First-principles data

Compound  Theory  Remark  0 K thermochemical threshold energy [eV]
the gas-phase dissociative ionization e⁻ + WO2(NH2)2 → WO(NH2)2⁺ + O + 2 e⁻  PBE0-D3(BJ)//ωB97X-D3(BJ)  not checked against measurements  14.13